r2SCAN+rVV10 run on Mg₇InBi₆ [No. 146] finished: computed band gap with spin-orbit coupling = 0.00 eV
r²SCAN run on La₂NiB₁₀ [No. 55] finished: states at the Fermi level = 0.17 per eV per atom